W at the Σ3 (112)[1-10] symmetric tilt grain boundary in bcc Mo, one solute atom per 0.73 nm²; RPBE (remark: only its sign in r2SCAN was checked against measurements); Rice-Wang strengthening energy per solute atom (positive = strengthening, negative = embrittling), solute left at its as-cleaved site 0.31 eV